Simulation summary

At the r²SCAN+rVV10 level, Xe(100) (Fm-3m) covered by AlInP<sub>2</sub>(100) (P-4m2) [zincblende (110)] shows an ideal work of separation of 0.14 J m-2, a shortest interatomic distance across the interface of 3.58 Å and an interface dipole (ID) of 0.39 eV.